When sulfur-site bromine (next to 2 Ca and 4 Sn) in orthorhombic CaSn₃S₄ [Cmmm] (1 in every 16 substituted) is calculated with PBEsol, the ΔE_sub is 0.57 eV.
We ran r2SCAN on SrCuAs [I41md] and found that its a-axis length is 4.277 Å and its cell length c is 14.64 Å.
We ran HSE06 on the rhombohedral YInSe₂(112̄0) surface [R3m] (thickness t = 4.0 Å) and found that its calculated lowest direct band-gap energy E_dir is 2.800 eV.
We ran r²SCAN+rVV10 on monoclinic HfTaTe₂Se₂ [P2/m] and found that its calculated energy band gap is 0.00 eV.
When a neutral selenium monovacancy (site 2 of 4) in a sheet of Hf₂TiSe₄Te₂ (27-atom host supercell) is calculated with optB88-vdW, the density of states N(E) averaged over approximately EF ± 0.4 eV is 0.526 states/eV per atom.
We ran r²SCAN+SOC on a neutral bismuth monovacancy (site 1 of 2) in orthorhombic Pd₃Bi [Pmma] (32-atom host supercell) and found that its density of states N(E) averaged over approximately EF ± 0.4 eV is 0.566 states/eV per atom.
When the orthorhombic Sr₂Cu₂Zn(100) surface [Immm] (thickness t = 8.5 Å) is calculated with rMS-RPBEl, the density of states N(E) averaged over approximately EF ± 0.2 eV is 0.626 states/eV per atom.
We ran LDA on a neutral lanthanum monovacancy (site 2 of 2) in monoclinic La₆NSe₃S₂ [C2/m] (36-atom host supercell) and found that its density of states N(E) averaged over approximately EF ± 0.4 eV is 0.370 states/eV per atom.
When HgZnSSe [P2221] is calculated with HSE06, the a-axis length is 5.776 Å, the b-axis lattice constant is 5.854 Å and the cell length c is 5.776 Å.
When rhombohedral Cs₂InBiI₆ [R3] is calculated with LDA (remark: doubtful), the hole eff. mass (directional harmonic avg.) is 0.039 m₀.
We ran PBEsol on the orthorhombic MnAlSi(010) surface [Pnma] (thickness t = 6.0 Å) and found that its largest on-site spin moment is 2.714 μ_B.
We ran r2SCAN on the (010) surface of Ba3Ge4 [Immm] (5.0 Å film) and found that its work function Φ is 2.47 eV.
We ran evGW0@r²SCAN on cubic Ca₆HfSe₂S₆ [Fm3̄m] and found that its calculated energy band gap is 4.12 eV.
We ran HSEsol on a neutral aluminum monovacancy (8-fold site) in tetragonal RuNi₄Al₅ [P4/m] (30-atom host supercell) and found that its density of states N(E) averaged over approximately EF ± 0.4 eV is 0.338 states/eV per atom.
We ran LDA on tetragonal BeCu₂Br₄ [I4̄2m] and found that its effective mass of electrons is 0.26 m₀.
When indium-site germanium in monoclinic ordered In₀.₄Al₀.₆P [C2] (1 in every 6 substituted) is calculated with MS0, the calculated largest energy gap near the Fermi level is 1.761 eV and the calculated highest occupied to lowest unoccupied eigenvalue gap is 0.237 eV.
We ran HISS on the monoclinic Pd₈SbSe₂(100) surface [C2/m] (thickness t = 7.0 Å) (remark: doubtful: it includes the strain energy of another functional's geometry) and found that its surface energy per unit area is 0.48 J/m².
We ran MACE-MPA-0 (machine-learned potential) on neutral antisite tantalum on the palladium sublattice (site 4 of 4) in tetragonal Y₂TaPd₉ [P4/mmm] (24-atom simulation cell, with respect to the elemental phases) and found that its formation energy is 1.88 eV.
When a neutral oxygen monovacancy (6-fold site) in tetragonal Ba₂PbRuO₆ [I4/m] (30-atom simulation cell, with respect to the elemental phases) is calculated with r²SCAN+rVV10 (remark: doubtful: it includes the strain energy of another functional's geometry), the formation energy is 2.22 eV.
We ran DD-r²SCANH on orthorhombic ordered Sn₀.₅Si₀.₅O₂ [Cmmm] and found that its calculated largest energy gap near the Fermi level is 5.619 eV and its calculated highest occupied to lowest unoccupied eigenvalue gap is 5.619 eV.
When a (110) film of Cs2LiFeCl6 (about 14 Å thick, with I for the outermost Cl) is calculated with LDA (remark: doubtful), the work function Φ is 5.45 eV.
We ran r²SCAN+rVV10 on a sheet of MnPdTe2 [R3m] (3 layers) (remark: doubtful) and found that its work function Φ is 5.02 eV.
When the tetragonal YRhBi₂(100) surface [P4/nmm] (thickness t = 6.8 Å) is calculated with BEEF-vdW, the calculated energy band gap is 0.00 eV.
When monoclinic Ba₂InTe₄ [P2₁/m] is calculated with TASK (remark: doubtful), the density of states N(E) averaged over approximately EF ± 0.4 eV is 0.017 states/eV per atom.
We ran PBEsol+SOC on tetragonal Fe₄Pt₃Ni [P4/mmm] and found that its density of states N(E) averaged over approximately EF ± 0.2 eV is 0.735 states/eV per atom, its largest on-site spin moment is 2.796 μ_B and its maximum on-site orbital magnetic moment (absolute value) is 0.064 μ_B.
When tetragonal Zr₂MoGe₂ [P4/mbm] is calculated with HSE06 (remark: doubtful: it includes the strain energy of another functional's geometry), the formation energy per atom is -0.78 eV per atom.
We ran MVS on the cubic RhZnSb(110) surface [F4̄3m] (thickness t = 8.6 Å) and found that its calculated energy band gap is 0.00 eV.
When a neutral sodium monovacancy (site 1 of 2) in rhombohedral Na₂CaSnBr₆ [R3] (30-atom host supercell) is calculated with HSE06, the calculated largest energy gap near the Fermi level is 3.288 eV, the calculated highest occupied to lowest unoccupied eigenvalue gap is 0.773 eV, the M_tot per cell is 1 μ_B and the largest on-site spin moment is 0.294 μ_B.
We ran LDA on nitrogen-site phosphorus (site 1 of 4) in monoclinic GaAl₂N₃ [C2/m] (1 in every 18 substituted) (remark: doubtful: it includes the strain energy of another functional's geometry) and found that its ΔE_sub is 5.60 eV.
We ran HSE06 on monoclinic TiVO₄ [C2/m] and found that its shortest nearest-neighbor distance is 1.648 Å.
We ran SevenNet-l3i5 (machine-learned potential) on tetragonal InAl₂P₂As [I4̄m2] and found that its compression modulus is 69 GPa.
When neutral antisite aluminum on the strontium sublattice in orthorhombic SrAl [Cmcm] (supercell of 32 atoms, under aluminum-rich conditions) is calculated with r²SCAN+SOC (remark: doubtful: it includes the strain energy of another functional's geometry), the formation energy is -0.19 eV.